Simulation summary

Within transition-state theory on rev-vdW-DF2//r2SCAN+rVV10, the etch step (*Si)2(*SiH)SiF + HF(g) → (*Si)(*SiH)SiF2 + *SiH (HF breaking the Si-Si back bond; doped with As; As in place of a subsurface Si, two bonds from the site) on hydrogen-passivated Si(100)-2×1 surface with one hydrogen atom on each dimer atom (simulation cell of 1.18 nm²) (remark: r2SCAN+rVV10 missed its lab check on barriers; a lower path may exist; a state is metallic, and so sensitive to the k-mesh; for very heavy doping, and the dopant's effect is uncertain by about 0.1 eV) is found to have a log base 10 of the number of barrier crossings per second per open site from the gas at 25 °C and 1 Torr of -15.1, a log base 10 of the number of barrier crossings per second per open site from the gas at 250 °C and 1 Torr of -7.3, a log base 10 of the number of barrier crossings per second per open site from the gas at 600 °C and 1 Torr of -3.0, a log base 10 of the per-second reaction rate constant of the adsorbed species at 25 °C of -11.2, a log base 10 of the per-second reaction rate constant of the adsorbed species at 250 °C of -1.1 and a log base 10 of the per-second reaction rate constant of the adsorbed species at 600 °C of 4.3.
The ligand transfer F* + AlCl(CH3)2 → CH3* + AlFCl(CH3), which hands CH3 to a top Y atom (originally bonded to 8 F) on YF3(010) (1.66 nm² cell) was studied in transition-state theory on rev-vdW-DF2//r2SCAN+rVV10 (remark: r2SCAN+rVV10 missed its lab check on barriers; a higher saddle may lie on the way; a lower path may exist; the products lie above the transition state), where its log10 of the rate in s⁻¹ at which a free site reacts over the barrier with the gas at 1 Torr, 250 °C equals -2.8, its log10 of the rate in s⁻¹ at which a free site reacts over the barrier with the gas at 1 Torr, 350 °C equals -2.4, its log10 of the kinetic constant in s⁻¹ for the adsorbed molecule passing over the barrier at 150 °C equals -4.9, its log10 of the kinetic constant in s⁻¹ for the adsorbed molecule passing over the barrier at 250 °C equals -1.6 and its log10 of the kinetic constant in s⁻¹ for the adsorbed molecule passing over the barrier at 350 °C equals 0.6.
The etch step (*Ge)(*GeH)2GeH + H2(g) → (*Ge)(*GeH)GeH2 + *GeH2 (H2 breaking the Ge-Ge chain bond) on (110)-oriented germanium in which every top surface atom carries one H atom (simulation cell of 1.36 nm²) was studied in transition-state theory on HSE06-D3(BJ)//r2SCAN+rVV10 (remark: r2SCAN+rVV10 missed its lab check on barriers), where its log base 10 of the number of barrier crossings per second per open site from the gas at 25 °C and 1 Torr equals -42.6, its log base 10 of the number of barrier crossings per second per open site from the gas at 250 °C and 1 Torr equals -22.1 and its log base 10 of the number of barrier crossings per second per open site from the gas at 600 °C and 1 Torr equals -11.2.
Within transition-state theory on r2SCAN+rVV10, the reaction PH3(g) + CH3* → PH2* + CH4(g) (exchange with a surface group; the molecule's H atom bonds to the surface group's C atom, and the rest of the molecule stays on the surface) at a surface Ga atom at the trench's edge on otherwise clean GaAs(001)-β2(2×4) surface (neighbouring As site occupied by H, cell area 2.55 nm²) (remark: not checked against measurements) is found to have a decadic logarithm of the rate per available site in 1/s, from the gas phase over the barrier, at 1 Torr and 400 °C of -3.6, a decadic logarithm of the rate per available site in 1/s, from the gas phase over the barrier, at 1 Torr and 550 °C of -2.5, a decadic logarithm of the rate per available site in 1/s, from the gas phase over the barrier, at 1 Torr and 700 °C of -1.7, a log10[k(400 °C)/s⁻¹], starting from the adsorbed state of 1.1, a log10[k(550 °C)/s⁻¹], starting from the adsorbed state of 3.1 and a log10[k(700 °C)/s⁻¹], starting from the adsorbed state of 4.5.
Within transition-state theory on r2SCAN+rVV10, the reaction Ge2H6(g) → GeH3* + GeH3* (dissociative adsorption) at the two atoms of one dimer (bare Si and bare Si) on H-passivated Si(001)-2×1, except at the reaction site, with a single subsurface P atom just below that site (A = 2.36 nm² per surface cell) (remark: this method missed its lab check on barriers; a lower path may exist) is found to have a decadic logarithm of the rate per available site in 1/s, from the gas phase over the barrier, at 1 Torr and 400 °C of 0.3, a decadic logarithm of the rate per available site in 1/s, from the gas phase over the barrier, at 1 Torr and 600 °C of 0.8, a decadic logarithm of the rate per available site in 1/s, from the gas phase over the barrier, at 1 Torr and 800 °C of 1.1, a decadic logarithm of the rate per available site in 1/s, from the gas phase over the barrier, at 1 Torr and 1000 °C of 1.4, a log10[k(400 °C)/s⁻¹], starting from the adsorbed state of 8.3 and a log10[k(600 °C)/s⁻¹], starting from the adsorbed state of 9.3.
The ligand transfer F* + Hacac → acac* + HF, which hands acac to a top Si atom (originally bonded to 3 O and 1 F) on a-SiO2 with 4.1 F/nm² (surface area of 1.45 nm² per cell) was studied in transition-state theory on RPBE//r2SCAN+rVV10 (remark: r2SCAN+rVV10 missed its lab check on barriers; a higher saddle may lie on the way; one patch of a glass that a learned potential made), where its log10 of the rate in s⁻¹ at which a free site reacts over the barrier with the gas at 1 Torr, 150 °C equals -17.5, its log10 of the rate in s⁻¹ at which a free site reacts over the barrier with the gas at 1 Torr, 250 °C equals -14.3 and its log10 of the rate in s⁻¹ at which a free site reacts over the barrier with the gas at 1 Torr, 350 °C equals -12.0.
Within transition-state theory on HSE06-D3(BJ)//r2SCAN+rVV10, the etch step *Mg + *OH + HBr(g) → *Mg-Br + H2O(g) (HBr turning OH into H2O; once the site has reacted with 1 HBr) on clean (100) facet of MgO (simulation cell of 1.41 nm²) (remark: not checked against measurements; a barrierless path may exist; the products lie above the transition state) is found to have a log base 10 of the number of barrier crossings per second per open site from the gas at 250 °C and 1 Torr of 0.7, a log base 10 of the number of barrier crossings per second per open site from the gas at 600 °C and 1 Torr of 1.7, a log base 10 of the per-second reaction rate constant of the adsorbed species at 25 °C of -3.4, a log base 10 of the per-second reaction rate constant of the adsorbed species at 250 °C of 3.7 and a log base 10 of the per-second reaction rate constant of the adsorbed species at 600 °C of 7.4.
Within transition-state theory on HSE06-D3(BJ)//r2SCAN+rVV10, the ligand transfer O* + SO2Cl2 → O-SO2Cl* + Cl*, which hands Cl to a top Al atom (originally bonded to 3 O) on clean surface of amorphous Al2O3 (surface area of 1.11 nm² per cell) (remark: not checked against measurements; a higher saddle may lie on the way; one patch of a glass that a learned potential made) is found to have a log10 of the rate in s⁻¹ at which a free site reacts over the barrier with the gas at 1 Torr, 150 °C of 2.3, a log10 of the rate in s⁻¹ at which a free site reacts over the barrier with the gas at 1 Torr, 250 °C of 2.0, a log10 of the rate in s⁻¹ at which a free site reacts over the barrier with the gas at 1 Torr, 350 °C of 1.8, a log10 of the kinetic constant in s⁻¹ for the adsorbed molecule passing over the barrier at 150 °C of 3.9, a log10 of the kinetic constant in s⁻¹ for the adsorbed molecule passing over the barrier at 250 °C of 5.8 and a log10 of the kinetic constant in s⁻¹ for the adsorbed molecule passing over the barrier at 350 °C of 7.2.
Within transition-state theory on HSE06-D3(BJ)//r2SCAN+rVV10, the etch step *ZnCl + HCl(g) → *ZnCl-Cl + H (on 1 O) (HCl splitting its H-Cl bond; once the site has reacted with 1 HCl) on unpassivated surface of amorphous InGaZnO4 (at a site with one Zn that starts bonded to O at 1.96, O at 1.97, O at 2.05 and Cl at 2.30 Å, 1.16 nm² cell) (remark: not checked against measurements; a barrierless path may exist; one patch of a glass that a learned potential made; the reference surface relaxed to a lower form) is found to have a log base 10 of the number of barrier crossings per second per open site from the gas at 600 °C and 1 Torr of 4.8, a log base 10 of the per-second reaction rate constant of the adsorbed species at 25 °C of 10.8, a log base 10 of the per-second reaction rate constant of the adsorbed species at 250 °C of 11.6 and a log base 10 of the per-second reaction rate constant of the adsorbed species at 600 °C of 12.0.
The etch step NF3(g) → F (on 3 Pd) + NF2 (on 1 Pd) (NF3 breaking its N-F bond) on bare Pd(111) surface (surface area of 1.05 nm² per cell) was studied in transition-state theory on r2SCAN+rVV10 (remark: not checked against measurements; r2SCAN+rVV10's magnetism here may be an artefact), where its log10 of the rate in s⁻¹ at which a free site reacts over the barrier with the gas at 1 Torr, 250 °C equals 4.4, its log10 of the rate in s⁻¹ at which a free site reacts over the barrier with the gas at 1 Torr, 600 °C equals 3.8, its log10 of the kinetic constant in s⁻¹ for the adsorbed molecule passing over the barrier at 25 °C equals 10.3, its log10 of the kinetic constant in s⁻¹ for the adsorbed molecule passing over the barrier at 250 °C equals 11.4 and its log10 of the kinetic constant in s⁻¹ for the adsorbed molecule passing over the barrier at 600 °C equals 12.0.
Within transition-state theory on ωB97M-V//r2SCAN+rVV10, the reaction NH3(g) → NH2* + H* (dissociative adsorption; NH2 goes to the Ga atom and H to the N atom) at two bonded surface atoms (bare Ga and bare N) on clean GaN(10-10) with one Sc atom substituted at the nearest same-type surface site not bonded to the reaction site (A = 1.32 nm² per surface cell) (remark: r2SCAN+rVV10 missed its lab check on barriers) is found to have a decadic logarithm of the rate per available site in 1/s, from the gas phase over the barrier, at 1 Torr and 1100 °C of 4.8.
The etch step (*N)2(*NH)SiF + MeOH(g) → (*N)2SiF(OCH3)···*NH2 (MeOH adding across the Si-N back bond (to *NH)) on NH2/NH-terminated β-Si3N4(0001) (6.0 and 6.0 nm⁻², respectively) (surface area of 1.50 nm² per cell) was studied in transition-state theory on r2SCAN+rVV10 (remark: this method missed its lab check on barriers), where its log10 of the rate in s⁻¹ at which a free site reacts over the barrier with the gas at 1 Torr, 25 °C equals -21.4, its log10 of the rate in s⁻¹ at which a free site reacts over the barrier with the gas at 1 Torr, 250 °C equals -11.8, its log10 of the rate in s⁻¹ at which a free site reacts over the barrier with the gas at 1 Torr, 600 °C equals -6.5, its log10 of the kinetic constant in s⁻¹ for the adsorbed molecule passing over the barrier at 25 °C equals -18.2, its log10 of the kinetic constant in s⁻¹ for the adsorbed molecule passing over the barrier at 250 °C equals -5.4 and its log10 of the kinetic constant in s⁻¹ for the adsorbed molecule passing over the barrier at 600 °C equals 1.4.
The reaction Si3H8(g) → Si2H5* + SiH3* (dissociative adsorption) at neighbouring atoms of two dimers in one row (bare Ge and bare Ge) on H/Si(001)-(2×1), H-covered everywhere but the reaction site (A = 2.36 nm² per surface cell) was studied in transition-state theory on rev-vdW-DF2//r2SCAN+rVV10 (remark: r2SCAN+rVV10 missed its lab check on barriers), where its decadic logarithm of the rate per available site in 1/s, from the gas phase over the barrier, at 1 Torr and 400 °C equals 2.1, its decadic logarithm of the rate per available site in 1/s, from the gas phase over the barrier, at 1 Torr and 600 °C equals 1.7, its decadic logarithm of the rate per available site in 1/s, from the gas phase over the barrier, at 1 Torr and 800 °C equals 1.4, its decadic logarithm of the rate per available site in 1/s, from the gas phase over the barrier, at 1 Torr and 1000 °C equals 1.3, its log10[k(400 °C)/s⁻¹], starting from the adsorbed state equals 9.0 and its log10[k(600 °C)/s⁻¹], starting from the adsorbed state equals 9.5.
Within transition-state theory on r2SCAN+rVV10, the etch step CH3F(g) → CH3 (on 1 O) + F (on 2 Sr) (CH3F breaking its C-F bond) on bare tetragonal SrTiO3(001), SrO-ended (1.21 nm² cell) (remark: not checked against measurements) is found to have a log10 of the rate in s⁻¹ at which a free site reacts over the barrier with the gas at 1 Torr, 25 °C of -21.9, a log10 of the rate in s⁻¹ at which a free site reacts over the barrier with the gas at 1 Torr, 250 °C of -11.5, a log10 of the rate in s⁻¹ at which a free site reacts over the barrier with the gas at 1 Torr, 600 °C of -5.7, a log10 of the kinetic constant in s⁻¹ for the adsorbed molecule passing over the barrier at 25 °C of -18.5, a log10 of the kinetic constant in s⁻¹ for the adsorbed molecule passing over the barrier at 250 °C of -5.4 and a log10 of the kinetic constant in s⁻¹ for the adsorbed molecule passing over the barrier at 600 °C of 1.7.
The etch step NF3(g) → F (on 2 Cu) + NF2 (on 2 Cu) (NF3 breaking its N-F bond) on bare Cu(110) surface (surface area of 1.08 nm² per cell) was studied in transition-state theory on RPBE//r2SCAN+rVV10 (remark: not checked against measurements), where its log10 of the rate in s⁻¹ at which a free site reacts over the barrier with the gas at 1 Torr, 25 °C equals -5.8, its log10 of the rate in s⁻¹ at which a free site reacts over the barrier with the gas at 1 Torr, 250 °C equals -2.2 and its log10 of the rate in s⁻¹ at which a free site reacts over the barrier with the gas at 1 Torr, 600 °C equals -0.1.
Within transition-state theory on ωB97M-V//r2SCAN+rVV10 with a CCSD(T) cluster correction, the reaction SiCl2(g) + H* → SiHCl2* (insertion in a surface bond) at a surface C atom at a step's edge on H-terminated 4H-SiC(0001) with bilayer steps (A = 2.62 nm² per surface cell) (remark: not checked against measurements) is found to have a decadic logarithm of the rate per available site in 1/s, from the gas phase over the barrier, at 1 Torr and 1100 °C of -4.7, a decadic logarithm of the rate per available site in 1/s, from the gas phase over the barrier, at 1 Torr and 1350 °C of -3.6, a decadic logarithm of the rate per available site in 1/s, from the gas phase over the barrier, at 1 Torr and 1600 °C of -2.7, a log10[k(1100 °C)/s⁻¹], starting from the adsorbed state of 4.1 and a log10[k(1350 °C)/s⁻¹], starting from the adsorbed state of 5.4.